First-principles data

Compound  Space group  Method  Arithmetic mean of the Voigt and Reuss shear moduli [GPa]  VRH-averaged elastic modulus E [GPa]  Elastic stiffness coefficient c11 [GPa]  Elastic stiffness coefficient c12 [GPa]  Elastic stiffness coefficient c13 [GPa]  Elastic stiffness coefficient c33 [GPa]
K2NaBi  P63/mmc, #194  LDA  10.80  26.72  34.63  10.34  7.45  33.03